B substituting for Si in plane 3 (site 1, 4 Si neighbors) at the a-Ti0.50Si0.50/Si interface, sample 23 by r2SCAN => volume expansion caused by the dopant -10.5 Å3, E_res after dopant removal 0.00012 eV, magnitude of the residual volume change after removing the dopant 0.077 Å3
Ga dopant occupying Si site 1 in plane 1 of an amorphous Ti0.50Si0.50 contact to Si (3 Ti and 3 Si nearest neighbors, sample 11) by r2SCAN => volume expansion caused by the dopant 1.69 Å3, E_res after dopant removal 0.00020 eV, magnitude of the residual volume change after removing the dopant 0.0014 Å3